Calculations on interstitial H in ZrSiO4 (I41/amd) (charge -1, C2h symmetry, atom: the defect's H, with 2 Si as neighbours) with DFT-r2SCAN yield a ∠(Si–H–Si) of 180 °.